Formula & Theory & Remark & Result \\
\hline
Ru monomer at an A step (square microfacet) on Cu(111) & r2SCAN+rVV10 & this method missed its lab check on barriers; the adatom is metastable, as it's lower once it enters or rearranges the surface & activation energy for adatom hopping on the upper terrace 0.051 eV; step-edge diffusion barrier (hopping along the step's foot) 0.369 eV; E$_{a}$ for step descent by hopping (initial state at the upper step edge) 0.863 eV; Ehrlich–Schwöbel barrier via hopping (saddle-point energy at the step minus that on the terrace) 0.840 eV; descent saddle-point energy for the exchange mechanism, relative to the upper-edge adsorption site 0.144 eV; Ehrlich–Schwoebel barrier for exchange (step-descent saddle energy minus terrace saddle energy) 0.121 eV \\
lone rhodium adatom at an A step on Rh(111) whose edge has magnesium in every second site & r2SCAN+rVV10 & this method missed its lab check on barriers; the adatom is metastable, as it's lower once it enters or rearranges the surface; the slab's magnetism may be an artefact; the added element's arrangement is assumed & activation energy for adatom hopping on the upper terrace 0.237 eV; step-edge diffusion barrier (hopping along the step's foot) 0.825 eV; Ehrlich–Schwöbel barrier via hopping (saddle-point energy at the step minus that on the terrace) 0.873 eV; Ehrlich–Schwoebel barrier for exchange (step-descent saddle energy minus terrace saddle energy) -0.060 eV \\